* B2 ScAg: PBEsol (remark: doubtful) Hill-averaged shear modulus GH 36.31 GPa, aggregate Young's modulus Y (VRH) 96.22 GPa, Poisson's ratio (Hill) 0.325, isotropic aggregate VP 4.624 km s⁻¹, shear sound speed (polycrystalline) 2.355 km s⁻¹, θD from the mean sound velocity 292.5 K